Computed values

We ran DFT (PBE) on Ge3Si3N8 [Cc, #9] (+2% biaxial strain in the (100) plane) and found that its avg. in-plane stress (+ = tension) is 7.179 GPa.